Formula  Space group  Functional  Result
K$_2$NaH$_2$IO$_6$·4H$_2$O  P-1, no. 2  r2SCAN+rVV10  C$_{44}$ 14.0 GPa; C$_{55}$ 7.7 GPa; C$_{66}$ 19.2 GPa; C$_{14}$ -1.7 GPa; C$_{15}$ 0.8 GPa; C$_{16}$ -4.3 GPa
Ca$_3$Cu$_2$Zn$_2$As$_4$  P-3m1, no. 164  r²SCAN  C$_{11}$ 160 GPa; C$_{12}$ 43.8 GPa; C$_{13}$ 30.8 GPa; C$_{33}$ 103 GPa; C$_{44}$ 34.3 GPa; C$_{14}$ -2.4 GPa
Ag$_3$AlF$_6$  P2$_1$/c, no. 14  r²SCAN  C$_{44}$ 11.7 GPa; C$_{55}$ 12.2 GPa; C$_{66}$ 7.9 GPa; C$_{15}$ 5.0 GPa; C$_{25}$ 6.2 GPa; C$_{35}$ 15.3 GPa
Zr$_2$Mn$_2$C$_3$  C2/m, no. 12  r²SCAN  C$_{11}$ 328 GPa; C$_{12}$ 78.8 GPa; C$_{13}$ 80.7 GPa; C$_{22}$ 333 GPa; C$_{23}$ 36.3 GPa; C$_{33}$ 333 GPa